With r2SCAN+rVV10, we obtain for the band of the antisymmetric C-H stretch of CH3 bonded to Mo (one mode per cell) at the reacting site after the step O-MoCl4* + AlMe3 → O-MoMeCl3* + AlMe2Cl (earlier: MoCl5 binds at O-H and loses Cl as HCl) on α-cristobalite SiO2(101) with 4.9 single silanols per nm² (1.6 nm² cell) (remark: not checked against measurements; the product may have lower forms) an absolute IR intensity A per cell (E-field perpendicular to the surface) of 0.0 km/mol.
Calculations on the band of the antisymmetric Si-C stretch of CH3 bonded to Si (mixed with the Al-O stretch of OH bonded to two Al; 2 modes per cell) at the reacting site before the step O-SiMe3* + Al2Me6 → O-Al2Me5* + SiMe4 (earlier: SiMe3(NMe2) binds at O-H and loses NMe2 as HNMe2) on hydroxylated α-Al2O3(0001) (15.3 bridging OH/nm²) (1.4 nm² supercell) with rev-vdW-DF2 (remark: not checked against measurements) yield an absolute IR intensity A per cell (E-field perpendicular to the surface) of 14 km/mol.
Calculations on the band of the antisymmetric deformation of SiH3 bonded to Sn (2 modes per cell) at the reacting site after the step SiH4(g) → SiH3* + H* (at the two atoms of one dimer (bare Si and bare Sn)) on bare Si(001)-2×1 (2.4 nm² supercell) with r2SCAN+rVV10 (remark: not checked against measurements; the product may have lower forms) yield an absolute IR intensity A per cell (E-field perpendicular to the surface) of 6.9 km/mol.
With r2SCAN+rVV10, we obtain for the band of the Hf-N stretch of NH bonded to C and Hf (mixed with the skeletal bend at C bonded to two C and N; skeletal bend at Hf bonded to N and six O; the lower in wavenumber of 2 such; one mode per cell) at the reacting site after the step OH* + aniline → NHPh* + H2O on hydroxylated monoclinic HfO2(-111), with 2.3 terminal OH and 2.3 bridging OH per nm² (1.3 nm² cell) (remark: not checked against measurements; the product may have lower forms; less sure, as it couples to atoms that were held) an absolute IR intensity A per cell (E-field perpendicular to the surface) of 7.9 km/mol.
With rev-vdW-DF2, we obtain for the band of the C-H stretch of CH2 bonded to C and two Rh (mixed with the C-H stretch of CH3 bonded to C; the higher in wavenumber of 2 such; one mode per cell) at the reacting site before the step Et* + H* → C2H6 (earlier: C2H6 dissociates at a bond to H) on clean Rh(111) surface (1.0 nm² supercell) (remark: not checked against measurements) an absolute IR intensity A per cell (E-field perpendicular to the surface) of 1.2 km/mol.
Calculations on the band of the symmetric N-H stretch of weakly hydrogen-bonded NH2 bonded to Si (one mode per cell) at the reacting site after the step N-H* + Si(nPr)(OMe)3 → N-Si(nPr)(OMe)2* + MeOH on β-Si3N4(0001) with 6.0 NH2 and 6.0 NH per nm² (1.5 nm² cell) with PBEsol (remark: not checked against measurements; the product may have lower forms; rough, from few k-points) yield a sum of the two in-plane components of the infrared intensity per cell of 70 km/mol.
With PBEsol, we obtain for the band of the O-H stretch of OH bonded to Ga (one mode per cell) at the reacting site before the step O-H* + O-SiMe2(NMe2)* → (O)2SiMe2* + HNMe2 (earlier: SiMe2(NMe2)2 binds at O-H and loses NMe2 as HNMe2) on InGaZnO4 (amorphous, surface OH: 6.9 nm⁻²) (1.2 nm² supercell) (remark: not checked against measurements; one small patch, and a learned potential made the glass) an absolute IR intensity A per cell (E-field perpendicular to the surface) of 1.8 km/mol.
Calculations on the band of the symmetric B-H stretch of BH2 bonded to two Ge (one mode per cell) at the reacting site after the step BH3(g) → BH2* + H* (at the two atoms of one dimer (bare Ge and bare Ge)) on bare Ge(001)-2×1 (2.6 nm² supercell) with PBEsol (remark: not checked against measurements; other bonds also changed, which the equation doesn't show; the product may have lower forms; rough, from few k-points) yield a sum of the two in-plane components of the infrared intensity per cell of 0.4 km/mol.